Within WC, a sheet of GaSe is found to have an ionization potential (IP) of 5.81 eV.
a GaAlP<sub>2</sub>(11-20) slab (P3m1, no. 156) (5.8 Å thick film) was studied in optB88-vdW (remark: doubtful: it includes the strain energy of another functional's geometry), where its surface energy per unit area equals 1.00 J/m².
The (100) surface of NbAs (I41md) (3.5 Å film) was studied in DFT (PBE), where its mean nearest-neighbor separation equals 2.528 Å, its geometric slab thickness excluding atomic radii equals 4.989 Å and its shortest interatomic distance equals 2.485 Å.
CaPbZrTiO<sub>6</sub> (Pm, no. 6) was studied in DFT (PBEsol), where its static ε<sub>r</sub> equals 40.6.
A neutral vacancy on the carbon sublattice (VC) (site 2 of 2) in Ti<sub>4</sub>C<sub>3</sub>N (R-3m, no. 166) (32-atom supercell, referenced to the pure elements) was studied in DFT (PBE), where its defect formation energy equals 1.01 eV.
Within DFT (PBE), a ZrNb<sub>2</sub>(010) slab (Fmmm, no. 69) (14.8 Å thick film) is found to have a surface energy per unit area of 1.73 J/m².
a GaAl<sub>4</sub>Sb<sub>5</sub>(010) slab (Imm2, no. 44) (10.9 Å thick film) was studied in DFT-LDA, where its ionization potential (IP) equals 4.96 eV.
Zn<sub>3</sub>SeTe<sub>2</sub> (P3m1, no. 156) was studied in DFT (PBEsol), where its unit-cell edge length a equals 4.197 Å, its c-axis length equals 10.26 Å, its density equals 5.627 g/cm³, its mean nearest-neighbor separation equals 2.533 Å and its shortest interatomic distance equals 2.442 Å.
Within r2SCAN+rVV10, Cu substituting for Cd in CdSiN2 (R3m) (1 in 7) is found to have a total spin magnetic moment of the cell of 1.073 μB and a largest on-site spin moment of 0.395 μB.
a Hf<sub>3</sub>Sb(0001) slab (P6<sub>3</sub>/mmc, no. 194) (5.1 Å thick film) was studied in DFT (PBEsol) (remark: doubtful: it includes the strain energy of another functional's geometry), where its surface energy per unit area equals 1.40 J/m².
GeC<sub>7</sub> (P-43m, no. 215) was studied in MACE-MPA-0 (machine-learned potential), where its ΔE<sub>mix</sub> vs. Fd-3m C and Fd-3m Ge equals 742.2 meV per atom.
Within MACE-MPA-0 (machine-learned potential), HfZrSiGeO<sub>8</sub> (I-4, no. 82) is found to have a Voigt–Reuss–Hill shear modulus of 90.70 GPa, a Young's modulus E in the Hill approximation of 238.8 GPa, a C<sub>11</sub> of 389.3 GPa, a C<sub>12</sub> of 165.6 GPa, a C<sub>13</sub> of 142.2 GPa and a C<sub>33</sub> of 298.1 GPa.
Within PET-OMAD-S (machine-learned potential), a Nb<sub>2</sub>AsP(100) slab (Pmm2, no. 25) (8.4 Å thick film) is found to have a surface energy per unit area of 2.41 J/m².
Within r2SCAN meta-GGA, the (100) surface of Ir4Pd (C2/m) (11.9 Å film) (remark: doubtful: it includes the strain energy of another functional's geometry) is found to have a surface energy per unit area of 2.65 J/m².
Within rev-vdW-DF2, neutral selenium on the sulfur site (SeS) (site 2 of 3) in W<sub>2</sub>S<sub>3</sub>Se (P3m1, no. 156) (24-atom supercell, referenced to the pure elements) (remark: doubtful: it includes the strain energy of another functional's geometry) is found to have a defect formation energy of 0.81 eV.
MgSnPb3Se3Te2 (Cm) was studied in DFT (PBE), where its V/N equals 30.3 Å³ per atom.